Computed values

ordered Hf₀.₇₅Zr₀.₂₅O₂ in Pmm2, no. 25, (010) biaxial strain, ε = +1.5% by r²SCAN+rVV10 => hole eff. mass (directional harmonic avg.) 1.266 m₀, energy relative to the unstrained structure 4.448 meV per atom, mean biaxial stress (tension positive) 4.149 GPa